Task: estimate the r2SCAN meta-GGA result for ScPd3Pt (space group C2/m).
Answer: resistivity–mean free path product along the worst axis 19.8 ×10⁻¹⁶ Ω m²

Q: What does r2SCAN+rVV10 give for La5BiS4 (space group C2/m)?
A: The resistivity–mean free path product along the worst axis is 24.0 ×10⁻¹⁶ Ω m².